amorphous oxide with a metal composition of In:Ga:Zn = 5:1:6, O atom (bonded to 3 In and 2 Zn; 2.87 Å from the defect) at an O vacancy (charge 0; the missing O was bonded to 1 In, 1 Ga and 2 Zn; nearest metals Ga at 1.4 Å, Zn at 1.6 Å, Zn at 1.7 Å, In at 2.7 Å and Zn at 3.3 Å) by DFT-r2SCAN (remark: not checked against measurements; a learned potential made the glass; with the core hole its sign may differ) => initial-state O 1s binding-energy shift (relative to its element's mean in the defect-free film) -0.12 eV, initial-state O 1s binding-energy shift (relative to the same atom without the defect) 0.15 eV
amorphous oxide with a metal composition of In:Ga:Zn = 10:1:1, O atom (bonded to 4 In; 3.83 Å from the defect) at an O vacancy holding one H (charge -1; as H on metal; the missing O was bonded to 3 In and 1 Ga; nearest metals In at 1.8 Å, Ga at 1.9 Å, In at 2.4 Å, In at 2.8 Å and In at 3.4 Å) by DFT-r2SCAN (remark: not checked against measurements; a learned potential made the glass; it may ionize in a larger cell; metals trap two of the electrons, and in HSE06 such forms are almost never as stable as charge +1; without the cell's charged background, about 0.2 eV higher per unit of positive charge; with the core hole its sign may differ) => initial-state O 1s binding-energy shift (relative to its element's mean in the defect-free film) 0.24 eV, initial-state O 1s binding-energy shift (relative to the same atom without the defect) -0.08 eV
amorphous oxide with a metal composition of In:Ga:Zn = 5:1:3, O atom (bonded to 3 In; 2.92 Å from the defect) at an O vacancy (charge +2; the missing O was bonded to 3 In and 1 Zn; nearest metals Zn at 2.1 Å, In at 2.5 Å, In at 2.6 Å, In at 2.8 Å and Zn at 3.1 Å) by DFT-r2SCAN (remark: not checked against measurements; a learned potential made the glass; includes a lasting rearrangement of the glass; without the cell's charged background, about 0.2 eV higher per unit of positive charge; with the core hole its sign may differ) => initial-state O 1s binding-energy shift (relative to its element's mean in the defect-free film) -0.54 eV, initial-state O 1s binding-energy shift (relative to the same atom without the defect) -0.29 eV
In-Ga-O in the amorphous phase (In:Ga at. ratio 1:5), O atom (bonded to 3 Ga; 3.81 Å from the defect) at an O vacancy holding one H (charge -1; as H on metal; the missing O was bonded to 1 In and 2 Ga; nearest metals Ga at 1.4 Å, Ga at 1.6 Å, In at 2.4 Å, Ga at 2.9 Å and Ga at 3.4 Å) by DFT-r2SCAN (remark: not checked against measurements; a learned potential made the glass; metals trap two of the electrons, and in HSE06 such forms are almost never as stable as charge +1; without the cell's charged background, about 0.2 eV higher per unit of positive charge; with the core hole its sign may differ) => initial-state O 1s binding-energy shift (relative to its element's mean in the defect-free film) -0.75 eV, initial-state O 1s binding-energy shift (relative to the same atom without the defect) -0.08 eV
amorphous Ga-Zn oxide (Ga:Zn = 1:5), O atom (bonded to 1 Ga and 3 Zn; 3.36 Å from the defect) (the higher in shift of 2 such) at an O vacancy (charge +2; the missing O was bonded to 2 Ga and 1 Zn; nearest metals Ga at 1.9 Å, Zn at 2.2 Å, Zn at 3.3 Å, Zn at 3.5 Å and Zn at 3.5 Å) by DFT-r2SCAN (remark: not checked against measurements; a learned potential made the glass; includes a lasting rearrangement of the glass; without the cell's charged background, about 0.2 eV higher per unit of positive charge; with the core hole its sign may differ) => initial-state O 1s binding-energy shift (relative to its element's mean in the defect-free film) 0.77 eV, initial-state O 1s binding-energy shift (relative to the same atom without the defect) -0.03 eV
amorphous Ga2O3, O atom (bonded to 3 Ga; 3.68 Å from the defect) (the lower in shift of 2 such) at an O vacancy (charge 0; the missing O was bonded to 4 Ga; nearest metals Ga at 2.0 Å, Ga at 2.1 Å, Ga at 2.3 Å, Ga at 2.3 Å and Ga at 3.1 Å) by DFT-r2SCAN (remark: not checked against measurements; a learned potential made the glass; with the core hole its sign may differ) => initial-state O 1s binding-energy shift (relative to its element's mean in the defect-free film) -0.87 eV, initial-state O 1s binding-energy shift (relative to the same atom without the defect) -0.07 eV
amorphous In-Ga-Zn oxide (In:Ga:Zn = 3:1:1), O atom (of a hydroxyl; neighbours Zn at 2.10 Å (which has 3 O), In at 2.30 Å (6 O), In at 2.36 Å (6 O); H at 0.981 Å; 0.98 Å from the defect) at interstitial H (charge -1; as a hydroxyl; nearest metals In at 2.6 Å, Zn at 2.8 Å, In at 2.8 Å, In at 2.9 Å and In at 3.0 Å) by DFT-r2SCAN (remark: not checked against measurements; a learned potential made the glass; it may ionize in a larger cell; metals trap two of the electrons, and in HSE06 such forms are almost never as stable as charge +1; includes a lasting rearrangement of the glass; without the cell's charged background, about 0.2 eV higher per unit of positive charge; with the core hole its sign may differ) => initial-state O 1s binding-energy shift (relative to its element's mean in the defect-free film) 0.50 eV, initial-state O 1s binding-energy shift (relative to the same atom without the defect) 0.68 eV
Ga-Zn-O in the amorphous phase (Ga:Zn at. ratio 2:1), O atom (bonded to 2 Ga and 1 Zn; 2.48 Å from the defect) at interstitial H (charge +1; as a hydroxyl; nearest metals Ga at 2.4 Å, Ga at 2.4 Å, Ga at 2.6 Å, Ga at 2.9 Å and Ga at 2.9 Å) by DFT-r2SCAN (remark: not checked against measurements; a learned potential made the glass; includes a lasting rearrangement of the glass; without the cell's charged background, about 0.2 eV higher per unit of positive charge; with the core hole its sign may differ) => initial-state O 1s binding-energy shift (relative to its element's mean in the defect-free film) 0.03 eV, initial-state O 1s binding-energy shift (relative to the same atom without the defect) 0.07 eV